DFT results

Within rev-vdW-DF2, the reaction Al(EtCp)I2* → AlI2* + (EtCp)* on Al-terminated Ni2Al3(10-11) is found to have a stretched Al-C bond length in the TS geometry (bond breaking) of 2.54 angstrom, a modulus of the imaginary harmonic frequency of the transition structure on a rigid slab of 61 1/cm, a transition-state net Bader charge of the adsorbate of -2.13 e and a zero-point energy contribution to the forward activation barrier of 0.00 eV. the reaction Al(iPr-amd)(CH3)2* → Al(iPr-amd)(CH3)* + CH3* on Al-terminated NiAl(100) (iPr-amd: N,N'-diisopropylacetamidinate) was studied in rev-vdW-DF2, where its stretched Al-C bond length in the TS geometry (bond breaking) equals 3.00 angstrom, its modulus of the imaginary harmonic frequency of the transition structure on a rigid slab equals 82 1/cm, its transition-state net Bader charge of the adsorbate equals -3.00 e and its zero-point energy contribution to the forward activation barrier equals -0.05 eV. Within rev-vdW-DF2, the decomposition of AlH(CH₃)₂* to AlH(CH₃)* + CH₃* on CH₂CHCH₂-covered Al/Ir-terminated IrAl(110) at 2.9 CH₂CHCH₂/nm² (1.02 nm² surface supercell) (remark: the barrier may be far too high, as the path may not begin at the reactant's lowest pose) is found to have a stretched Al-C bond length in the TS geometry (bond breaking) of 3.11 angstrom, a modulus of the imaginary harmonic frequency of the transition structure on a rigid slab of 107 1/cm, a transition-state net Bader charge of the adsorbate of 0.35 e and a zero-point energy contribution to the forward activation barrier of -0.01 eV. Within rev-vdW-DF2, the step Al(Me-amd)(C₂H₅)_ad → Al(Me-amd)_ad + C₂H₅_ad on the Al/Ru-terminated RuAl(110) slab (Me-amd: N,N'-dimethylacetamidinate) is found to have a stretched Al-C bond length in the TS geometry (bond breaking) of 2.49 angstrom, a modulus of the imaginary harmonic frequency of the transition structure on a rigid slab of 132 1/cm, a transition-state net Bader charge of the adsorbate of 0.77 e and a zero-point energy contribution to the forward activation barrier of -0.01 eV. the fragmentation of surface-bound Al(C₂H₅)₃ into surface-bound Al(C₂H₅)₂ and C₂H₅ on RhAl(110) with Al/Rh termination and a pre-existing Rh adlayer of 15.8 atoms nm⁻² (1.01 nm² surface supercell) was studied in rev-vdW-DF2, where its stretched Al-C bond length in the TS geometry (bond breaking) equals 2.88 angstrom, its modulus of the imaginary harmonic frequency of the transition structure on a rigid slab equals 42 1/cm, its transition-state net Bader charge of the adsorbate equals 0.93 e and its zero-point energy contribution to the forward activation barrier equals -0.02 eV.